Computed values

Task: estimate the PBEsol on HSE06 geometries result for a Ge-for-Al substitution adjacent to a Ca-for-Al substitution (Ge$_\text{Al}$–Ca$_\text{Al}$) in 2H-aluminium nitride (charge +1, spin 1/2, about C1 symmetry, nucleus: Al with 4 N at 1.86 to 1.90 Å, 1.9 Å from the atom with the most spin, the lower in isotropic coupling's size of 2 such).
Answer: ²⁷Al C$_{Q}$ 5.07 MHz and local spin population from Voronoi analysis -0.002 electrons